DFT results

* WMoS4, sheet: HSE03 EA 3.89 eV
* Sc₄In₂GaAlN₈ [Cm], uniaxial [010] strain of +4.5%, laterally clamped: PBEsol average distance from each atom to its closest neighbor 2.168 Å, d_min(N–first shell) 2.078 Å, first-shell N bond distance (max.) 2.371 Å
* SiGe₃O₈ [Immm], (001)-plane biaxial strain: +3%: PBEsol E_strain 31.79 meV/atom, average in-plane normal stress (+ tensile, − compressive) 18.12 GPa
* InGaScAlO₆ [Cm], (001)-plane biaxial strain: -0.75%: PBEsol (remark: doubtful) directional harmonic mean hole mass ⟨1/mh*⟩⁻¹ 4.591 mₑ
* In₃GaAl₂Sb₆ [Cm]: PET-OMAD-S+D3(BJ) (machine-learned potential) heat of formation 0.00 eV atom⁻¹
* Au3Ag2Cu2Sn2 [P3m1]: PBEsol mean atomic volume 17.0 Å^3/atom
* InGaN₂ [R3m], (0001)-plane biaxial strain: -1.2%: PBE E_strain 3.832 meV/atom, average in-plane normal stress (+ tensile, − compressive) -3.634 GPa
* ZnBi₂TiO₆ [R3]: HSEsol calculated lowest direct bandgap 4.010 eV
* HfZrSi₂ [Cmmm], with the lattice vectors of HfTiSi₂: PBE average distance from each atom to its closest neighbor 2.672 Å, avg. NN distance at the Zr site (12 neighbors) 2.863 Å
* GaAl₅As₆ [Pmm2]: PBEsol (remark: doubtful) me* 0.34 mₑ
* tetragonal SRO [I4/mcm], (001)-plane biaxial strain: +1.5%: PW91 density of electronic states g(E) within roughly 0.2 eV on either side of the Fermi level 0.582 states/eV per atom, spin polarization ratio near the Fermi energy -20.91 %, max. atomic spin moment ms 0.995 μ_B; vs lab value: unstrained SrRuO3 (perovskite, Pnma): ordered moment = 1.4 μB (for Ru, neutron diffraction)
* Ga₄Al₂P₅As [Cm], (001)-plane biaxial strain: -2%: PBEsol directional harmonic mean hole mass ⟨1/mh*⟩⁻¹ 0.313 mₑ, E_strain 8.443 meV/atom, average in-plane normal stress (+ tensile, − compressive) -3.269 GPa
* TiSn₃O₈ [Immm]: PBE calculated energy gap 1.72 eV
* ZrPCl [P3m1]: PBE+D3(BJ) lattice parameter a 3.656 Å, unit-cell edge length c 5.899 Å, density 3.833 g cm⁻³, average distance from each atom to its closest neighbor 2.572 Å, d_min(Cl–first shell) 2.712 Å, first-shell Cl bond distance (max.) 2.712 Å
* ScIn₂AlN₄ [P3m1], with the lattice vectors of ScIn₂GaN₄: PBEsol softest optical mode frequency at q = 0 (negative if unstable) 69.54 cm⁻¹
* In₂YAlN₄ [Cm]: PBE0 calculated energy gap 2.49 eV
* GaBAsSb [R3m]: HSE06 calculated energy gap 0.00 eV
* Na6S5O [P31m]: PBE+D3(BJ) me* 0.35 mₑ
* SnMoSe₃S, 2D slab: PBEsol density of electronic states g(E) within roughly 0.2 eV on either side of the Fermi level 0.310 states/eV per atom
* K₃Sb₂Cl₉ [P321], (0001)-plane biaxial strain: -1.5%: PBEsol directional harmonic mean hole mass ⟨1/mh*⟩⁻¹ 0.819 mₑ, E_strain 0.756 meV/atom, average in-plane normal stress (+ tensile, − compressive) -0.185 GPa
* K₄PtPdF₁₂ [R3̄m]: PET-MAD-S 1.6 (machine-learned potential) G_Hill 12.33 GPa, aggregate Young's modulus Y (VRH) 31.50 GPa, c11 40.08 GPa, c12 15.34 GPa, c13 15.17 GPa, c33 40.97 GPa
* Li₄Mn₃O₆ [P1]: PBE+U max. atomic spin moment ms 4.540 μ_B
* CoSe (cobalt(II) selenide) [P6₃/mmc]: PBE density of electronic states g(E) within roughly 0.2 eV on either side of the Fermi level 0.903 states/eV per atom, average Fermi velocity 3.164 10⁵ m/s
* K₂GaBO₄ [F4̄3m], under 7.5 GPa: r2SCAN softest optical mode frequency at q = 0 (negative if unstable) -245.4 cm⁻¹
* GaAl₂AsSb₂ [P3m1]: LDA me* 0.12 mₑ
* SnSi₄C₅ [P3m1], (0001)-plane biaxial strain: -0.8%: GW (G0W0@PBE) calculated lowest direct bandgap 3.005 eV
* Hf2TiVSi4 [Pmm2]: MACE-MPA-0 (machine-learned potential) softest optical mode frequency at q = 0 (negative if unstable) -46.96 cm⁻¹
* SnSi₃CGe₃ [Cm]: GFN1-xTB (tight binding) Debye temperature from elastic constants 369.6 K
* Al₃As₂Sb [P3m1]: HSEsol calculated energy gap 1.33 eV
* ThHg₂ [P6₃/mmc], (101̄0)-plane biaxial strain: -1.2%: optB88-vdW density of electronic states g(E) within roughly 0.2 eV on either side of the Fermi level 0.475 states/eV per atom
* 3C-SiC [F-43m], +1.5% biaxial strain in the (110) plane: GW (G0W0@PBE) calculated energy gap 1.99 eV; vs lab value: unstrained SiC (3C, F-43m): band gap = 2.36 eV (approximate)
* SnS₂ (tin disulfide) [Fd3̄m]: PBEsol calculated energy gap 0.96 eV; vs lab value: SnS2 (CdI2 type, berndtite, P-3m1): band gap = 2.2 eV